{"compound": "WMoTe4", "space_group": "P-6m2", "method": "PBEsol0", "calculated electronic band gap [eV]": 1.8}
{"compound": "AuNi3", "space_group": "R-3m, rhombohedral", "measured": "Ni0.75Au0.25 (alloy, Fm-3m): saturation moment per atom 0.32 μB (quenched solid solution, from saturation magnetisation extrapolated to 0 K)", "method": "GGA-PBE", "magnetic moment [μB/atom]": 0.4}
{"compound": "Cd5S3Se2", "space_group": "R3m", "method": "GGA-PBEsol", "electron effective mass m* [m₀]": 0.08}
{"compound": "W3S5Se", "system": "nanosheet, uniaxial strain of +2.25% parallel to the shortest primitive vector, no Poisson relaxation", "method": "GGA-PBE", "calculated electronic band gap [eV]": 1.5}
{"compound": "NaCl-type RbBr", "system": "biaxially strained by +3% in the (110) plane", "method": "r²SCAN", "directionally averaged hole effective mass (harmonic mean) [m₀]": 1.670}
{"compound": "Ti3NbNi2Al6", "space_group": "P2/m, monoclinic", "method": "PET-OMat-S (machine-learned potential)", "bulk elastic modulus [GPa]": 127}
{"compound": "NbSi4C5", "space_group": "I-4m2, tetragonal", "method": "r²SCAN", "calculated electronic band gap [eV]": 0.0}
{"compound": "CdFeO2", "space_group": "P4/mmm, tetragonal", "system": "external pressure of 4.5 GPa", "method": "MACE-MPA-0 (machine-learned potential)", "mean atomic volume [A^3/atom]": 12}
{"compound": "delta-MoN", "space_group": "P63mc, hexagonal", "system": "biaxially strained by -1% in the (0001) plane", "measured": "unstrained MoN (hexagonal, P63mc): a = 5.725, c = 5.608 Å (superstructure cell with doubled axes); unstrained MoN (phase not stated): density 9180 kg/m³, or 9.18 g/cm³", "method": "GGA-PBE", "unit-cell parameter a [angstrom]": 5.686, "unit cell dimension c [angstrom]": 5.692, "crystallographic density Dx [g/cm³]": 9.165, "average nearest-neighbor distance ⟨dNN⟩ [angstrom]": 2.142, "shortest center-to-vertex distance in the Mo coordination polyhedron [angstrom]": 2.125, "longest center-to-vertex distance in the Mo coordination polyhedron [angstrom]": 2.221}
{"compound": "LiCNS", "space_group": "P63mc, hexagonal", "method": "r²SCAN", "calculated electronic band gap [eV]": 4.6}
{"compound": "NaAsNF", "space_group": "R3m, rhombohedral", "method": "SevenNet-0+D3(BJ) (machine-learned potential)", "mean atomic volume [A^3/atom]": 13}
{"compound": "GeSiCSn", "space_group": "Pmm2, orthorhombic", "system": "external pressure of 4.5 GPa", "method": "MS2", "calculated electronic band gap [eV]": 0.0}
{"compound": "Ta2NbTiC3", "space_group": "R3m, rhombohedral", "system": "external pressure of 10 GPa", "method": "GGA-PBE", "calculated electronic band gap [eV]": 0.0}
{"compound": "K5AgS3", "space_group": "P-62m", "method": "GGA-PBEsol", "remark": "doubtful", "directionally averaged hole effective mass (harmonic mean) [m₀]": 4.007}
{"compound": "AuGa2", "space_group": "Fm-3m, cubic", "method": "r²SCAN+D4", "DOS within ~0.2 eV of EF [states/eV per atom]": 0.287, "Fermi-surface average of vF [10⁵ m/s]": 11.65, "Voigt–Reuss–Hill shear modulus [GPa]": 8.01, "Hill Young's modulus EH [GPa]": 23.33, "elastic stiffness c11 [GPa]": 101.4, "elastic stiffness c12 [GPa]": 82.67}
{"compound": "InBNSb", "space_group": "R3m, rhombohedral", "method": "DFT-LDA", "DOS within ~0.2 eV of EF [states/eV per atom]": 0.128, "Voigt–Reuss–Hill shear modulus [GPa]": 50.18, "Hill Young's modulus EH [GPa]": 129.1, "elastic stiffness c11 [GPa]": 185.5, "elastic stiffness c12 [GPa]": 67.58, "elastic stiffness c13 [GPa]": 42.14}